Calculated properties

r²SCAN+rVV10 predicts that initially bare Rh(100), after adsorbing 13.9 F per nm² (1.15 nm² cell) (remark: from a provisional projection; its electronic state is in doubt) has a mean ICOHP for F-Rh pairs where the added F binds to 2 Rh of -2.26 eV and an ICOBI_avg (F–Rh) for added F with 2 F–Rh bonds of 0.26.